| formula | system | method | remark | d_avg of the bonds involved in the stretching mode [angstrom] |
|---|---|---|---|---|
| hydroxylated (101) face of α-cristobalite SiO2 with 4.9 OH nm⁻² present as single silanols | band of the O-H stretch of OH bonded to Hf (the 3rd highest in wavenumber of 3 such; one mode per cell) at the reacting site after the step O-Hf(C5H5)(OH)2* + H2O → O-Hf(OH)3* + CpH (earlier: HfCp(NMe2)3 binds at O-H and loses NMe2 as HNMe2, then H2O replaces the grafted group's NMe2 with OH, releasing HNMe2 (twice)), supercell cross-section 1.6 nm² | rev-vdW-DF2 | the product may have lower forms | 0.972 |